hydrogen transfer from adsorbed SiH3N(CH3)2 to the Si-terminated (10-11) surface of hexagonal MoSi2 to form adsorbed SiH2N(CH3)2 | harmonic transition-state theory on r2SCAN+rVV10//rev-vdW-DF2 (remark: the same calculation in rev-vdW-DF2 missed its lab check on barriers; the surface itself rearranges) | 300 °C reverse rate constant per site at unit coverages, log10(k/s⁻¹): -4.7
the reaction CH2CH2I* → CH2CHI* + H* on Rh(111) | harmonic transition-state theory on RPBE//rev-vdW-DF2 (remark: only an estimate, as no saddle converged; a reactant or product has no intact minimum) | 300 °C reverse rate constant per site at unit coverages, log10(k/s⁻¹): 8.4